HSE06 on r2SCAN geometries run on amorphous In-Ga oxide (In:Ga = 2:1), In atom (bonded to 6 O; 2.77 Å from the defect) at interstitial H (charge -1; as a hydroxyl; nearest metals In at 2.6 Å, In at 2.8 Å, In at 2.8 Å, In at 2.8 Å and Ga at 2.8 Å) (remark: such values missed their lab check, which had only other elements; a learned potential made the glass; metals trap two of the electrons, and in HSE06 such forms are almost never as stable as charge +1; includes a lasting rearrangement of the glass) finished: ¹¹⁵In C_Q = -74 MHz
LAK on r2SCAN geometries run on amorphous In-Zn oxide (In:Zn = 2:1), In atom (bonded to 4 O and 1 H; to 5 O without the defect; 1.85 Å from the defect) at interstitial H (charge -1; as H on metal; nearest metals Zn at 1.8 Å, In at 1.9 Å, Zn at 2.3 Å, Zn at 2.9 Å and In at 3.5 Å) (remark: such values missed their lab check, which had only other elements; a learned potential made the glass; usually not the lowest form at this charge) finished: ¹¹⁵In C_Q = 263 MHz
HSE06 on r2SCAN geometries run on In-Ga-Zn oxide (amorphous, 3:2:1 metal atomic ratio), In atom (bonded to 6 O; 3.85 Å from the defect) at an O vacancy (charge +2; the missing O was bonded to 4 In; nearest metals In at 2.3 Å, In at 2.4 Å, In at 2.6 Å, In at 2.7 Å and Ga at 3.3 Å) (remark: such values missed their lab check, which had only other elements; a learned potential made the glass; the structure isn't a minimum in HSE06) finished: ¹¹⁵In C_Q = -326 MHz